Simulation summary

According to hybrid DFT (HSE06), the neutral V(Cu) defect (next to 6 Ca and 3 Mg) in trigonal CaMgCu (space group P31m, No. 157) (27-atom supercell, referenced to the pure elements) (remark: doubtful: it includes the strain energy of another functional's geometry) has a formation energy of 0.4 eV.